We ran r2SCAN with HSE06's shift on a-Hf24.1Si8.3La3.6O51.9N12.2 (remark: a learned potential made the glass) and found that its computed Tauc gap is 4.23 eV and its refractive index n at λ = 633 nm is 2.078.